DFT results

Q: What does DFT-PBE give for a two-dimensional structure of Sb₄S₃Te₃ (under an in-plane biaxial strain of +1%)?
A: The nearest-neighbor distance averaged over all atoms is 2.728 Å, the z_max − z_min of the atomic positions is 7.369 Å, the shortest Sb nearest-neighbour distance is 2.514 Å and the maximum first-shell bond length around antimony is 3.239 Å.

Q: What does DFT-PBE give for In₂B₂N₃As (Cm) (at the lattice parameters of In₂B₂N₃P)?
A: The nearest-neighbor distance averaged over all atoms is 1.744 Å and the ⟨dNN⟩ (As site, 3-fold coordination) is 2.115 Å.

Q: What does DFT-PBE give for MgZn₄O₅ (Cm) ((100) plane strained biaxially by +2%, remaining dimensions unchanged)?
A: The nearest-neighbor distance averaged over all atoms is 2.021 Å, the shortest O nearest-neighbour distance is 2.008 Å and the maximum first-shell bond length around oxygen is 2.038 Å.

Task: estimate the DFT-PBEsol result for Mn₃Ru₃Sn₂ (P4mm) (at the lattice parameters of Mn₃Co₃Sn₂).
Answer: nearest-neighbor distance averaged over all atoms 2.576 Å and ⟨dNN⟩ (Ru site, 12-fold coordination) 2.677 Å

Task: estimate the DFT-PBEsol result for Cs₂NiO₂ (I4/mmm) (at the lattice parameters of Rb₂NiO₂).
Answer: nearest-neighbor distance averaged over all atoms 2.153 Å and ⟨dNN⟩ (Cs site, 5-fold coordination) 2.920 Å

Q: What does DFT-r2SCAN give for SrPbTi₂O₆ (I4̄2m) (at the lattice parameters of SrPbSn₂O₆)?
A: The nearest-neighbor distance averaged over all atoms is 2.190 Å and the ⟨dNN⟩ (Ti site, 6-fold coordination) is 2.033 Å.

Q: What does DFT-PBEsol give for HfC (Fm-3m) (on the lattice of TaC)?
A: The nearest-neighbor distance averaged over all atoms is 2.220 Å and the ⟨dNN⟩ (Hf site, 6-fold coordination) is 2.220 Å.

Q: What does DFT-PBEsol give for CuInSn2P4 (I-4) (+2.4% uniaxial strain along [001], other dimensions held)?
A: The nearest-neighbor distance averaged over all atoms is 2.392 Å, the shortest P nearest-neighbour distance is 2.293 Å and the maximum first-shell bond length around phosphorus is 2.565 Å.